Calculated properties

alpha-germanium(II) selenide by DFT (PBEsol) -> formation energy -0.23 eV per atom; vs experiment: formation enthalpy = -50.3 kJ/mol (298.15 K, fluorine combustion calorimetry)
m-lithium zirconium oxide by vdW-DF-cx -> formation energy -2.85 eV per atom; vs experiment: formation enthalpy = -1757.3 kJ/mol (298 K)